Calculated properties

When CoFeNi2 [F-43m] is calculated with DFT (r2SCAN), the net spin moment is 1.53 μ_B/atom.
We ran hybrid DFT (HSE06) on Te3V2 [R-3] and found that its net spin moment is 0.84 μ_B/atom.
When BiFeS3 [R3m] is calculated with DFT (PBEsol), the net spin moment is 0.54 μ_B/atom.
We ran DFT (PBE) on CoNiRu [I4mm] (lattice fixed to that of FeCoNi) and found that its net spin moment is 0.51 μ_B/atom.